Computed values

compound & symmetry & case & experiment & functional & result \\
\hline
NaAuPbTe2 & P-1 & Sc substituting for Pb, 1 in 6 & - & SevenNet-l3i5 (machine-learned potential) & substitution energy E$_{sub}$ -1.8 eV \\
AgCu & No. 129 & (101) face, 8.3-Å-thick slab & - & r2SCAN & mean nearest-neighbor separation 2.581 Å; extent of the slab's atomic coordinates along the surface normal 7.332 Å; shortest interatomic distance d$_{min}$ 2.393 Å \\
InGa$_2$As$_3$ & No. 20 & (110) face, 16.5-Å-thick slab & - & r2SCAN & CBM depth below vacuum 3.7 eV \\
Pd$_2$Au$_3$Sn$_2$ & No. 12 & (100) face, 4.6-Å-thick slab & - & PBEsol & WF 4.6 eV \\
GaAl$_4$Sb$_5$ & No. 82 & neutral antisite Ga on the Al sublattice, supercell size: 30 atoms & Al0.8Ga0.2Sb (alloy, F-43m): band gap = 1.49 eV (300 K, cast ingot, p-type 8.6e17 to 2.8e18 cm-3, optical) & HSE06 & calculated largest gap near E$_F$ 1.623 eV; calculated HOMO-LUMO gap 1.623 eV \\
Ca$_2$MgWN$_4$ & No. 31 & (010) face, 12.8-Å-thick slab & - & PET-MAD-S 1.6 (machine-learned potential) & E$_{surf}$ 1.0 J/m² \\
YScZr$_6$Cu$_4$ & No. 107 & - & - & r2SCAN & v$_t$ (polycrystal) 2.518 km/s; Debye temperature (elastic) 309.6 K \\
TiV$_2$ & No. 139 & (110) face, 10.7-Å-thick slab & - & PBEsol & average DOS within approximately ±0.2 eV of the Fermi level 1.683 states/eV per atom \\